We ran r2SCAN+rVV10 on a vacuum-separated ZrO2 (101) slab containing 3 cation planes and constructed from the non-centrosymmetric orthorhombic structure (space group Pca2_1) (without surface passivation, polar axis along [001], surfaces designated by the film's polarization as cut) (remark: not checked against measurements) and found that its energy of the crystal that it was cut from relative to the bulk monoclinic (P21/c) phase is 34.8 meV per cation.
When a vacuum-separated Hf0.5Zr0.5O2 (011) slab containing 8 cation planes and constructed from the non-centrosymmetric orthorhombic structure (space group Pca2_1) (polarization along the c axis, alternating Hf/Zr layers, coverage of 3 H2O per 37 Å² on each surface) is calculated with PBEsol on r2SCAN+rVV10 geometries (remark: not checked against measurements), the energy of the crystal that it was cut from relative to the bulk monoclinic (P21/c) phase is 55.2 meV per cation.
We ran PBEsol on r2SCAN+rVV10 geometries on a free-standing (001) film of 8 cation layers cut from polar orthorhombic (Pca21) HfO2 (polar axis c, in-plane lattice relaxed, with areas as cut, bare, faces named by its polarization as cut) (remark: not checked against measurements) and found that its energy of the crystal that it was cut from relative to the bulk monoclinic (P21/c) phase is 60.0 meV per cation.